Simulation summary

Boltzmann transport with scattering in proportion to the density of states (r2SCAN's bands fitted to HSE06's, with spin-orbit coupling) gives monoclinic Sr3SnI2 [C2/m, #12] (temperature: 900, bands: hse06, doping: 19) a S (n_e = 10¹⁹ cm⁻³, T = 900 K, τ⁻¹ ∝ DOS) of -365 μV/K and a Seebeck coefficient at 900 K and a hole concentration of 10¹⁹ cm⁻³ (scattering rate proportional to the DOS) of 20 μV/K.